Computed values

Hf₃Sn₃N₈ (Imm2), on the lattice of Sn3Ge3N8
functional: DFT (PBEsol)
electron band mass: 0.61 m_0